DFT results

DFT-r2SCAN run on rock-salt CrN (space group Fm-3m, cubic) finished: shear modulus = 194 GPa, Young's modulus = 468 GPa; vs measured: Young's modulus 400 GPa (B1-NaCl)
DFT-HSE06 run on B2BeO4 (space group Cc, monoclinic) finished: calculated least direct gap = 9.89 eV